First-principles data

r²SCAN+rVV10 with HSE06 band edges gives monolayer GaTe on Ti2CCl2 (remark: this method failed a lab check: a barrier's change between two contacts, against spectra) an electron barrier of 0.911 eV and a hole barrier of 1.212 eV.

r²SCAN with HSE06 band edges predicts that CoSi on Si(111), with segregated As (remark: this method failed its lab check) has an electron barrier of 0.18 eV and a hole barrier of 0.94 eV.

r²SCAN with HSE06 band edges gives a VCoSi/GaP(100) Schottky contact (remark: this method failed its lab check) an electron barrier of 1.24 eV and a hole barrier of 0.99 eV.

r²SCAN+rVV10 with HSE06 band edges predicts that Ni(001) on a Ti-terminated CaTiO3(010) substrate has an electron barrier of 0.52 eV.

r²SCAN with HSE06 band edges predicts that a TaS2/6H-SiC(0001) Schottky contact (remark: this method failed its lab check) has an electron barrier of -0.15 eV and a hole barrier of 3.06 eV.

r²SCAN+rVV10 with HSE06 band edges gives antifluorite Ir2P(111) deposited on antifluorite Be2C(111) (remark: this method failed a lab check: a barrier's change between two metals on one substrate) an electron barrier of 1.51 eV and a hole barrier of 0.39 eV.

r²SCAN with hybrid band edges predicts that the amorphous Hf2La2O7–GaAs interface (remark: a learned potential made the glass; this method failed its lab check) has an electron barrier of 1.934 eV and a hole barrier of 2.599 eV.

r²SCAN with HSE06 band edges gives an YS/O-terminated diamond(110) Schottky contact (remark: this method failed its lab check) an electron barrier of 3.60 eV and a hole barrier of 1.70 eV.